First-principles data

DFT-PBE gives ZrTi2N3 (P-3m1) (under uniaxial strain of +0.75% in the [0001] direction) a lattice constant a of 3.085 Å, a c of 7.623 Å, a mass per unit volume of 6.054 g/cc, an average distance from each atom to its closest neighbor of 2.169 Å, a shortest N–neighbor distance in the first coordination shell of 2.150 Å and a longest N bond length in the first coordination shell of 2.263 Å. PET-OMAD-S (machine-learned potential) predicts that rock salt ZrN (remark: without LO-TO splitting) has a top zone-centre optical mode of 502 cm⁻¹.